DFT results

With HSE06, we obtain for molybdenum replacing gallium in wurtzite gallium nitride (space group No. 186) (charge +1, spin 1, about C3v symmetry, nucleus: N with 4 Ga at 1.94 to 1.95 Å, 4.98 Å from the atom with the most spin, mean of 3 alike) a ¹⁴N Fermi contact hyperfine constant of 0.65 MHz, a dipolar hyperfine coupling T of ¹⁴N (A∥ = A_iso + 2T) of 0.11 MHz, a ¹⁴N quadrupole coupling constant e²qQ/h of 0.17 MHz, an asymmetry parameter η of 0.18, an atomic spin population (Voronoi partitioning) of 0.003 electrons and a p-orbital spin population in the atom's PAW sphere of 0.002 electrons.
With r2SCAN on HSE06 geometries, we obtain for manganese replacing aluminum in wurtzite aluminum nitride (space group No. 186) (charge +2, spin 1, about C3v symmetry, nucleus: N with 4 Al at 1.87 to 1.90 Å, 3.66 Å from the atom with the most spin, mean of 6 alike) (remark: in a test radical the isotropic part was over 25% off the all-electron value) a ¹⁴N Fermi contact hyperfine constant of 0.45 MHz and a dipolar hyperfine coupling T of ¹⁴N (A∥ = A_iso + 2T) of 0.15 MHz.